ZrNbN2 (R-3m)
functional: LDA
remark: doubtful: it includes the strain energy of another functional's geometry
ΔE_f: -1.81 eV per atom